DFT results

Crystal & Symmetry & Method & Remark & Excess enthalpy over a mechanical mixture of Ccce CuSn₄ and Ccce PdSn₄ [meV/atom] \\
\hline
orthorhombic CuPdSn₈ & C222, orthorhombic & WC & doubtful: it includes the strain energy of another functional's geometry & -2.554 \\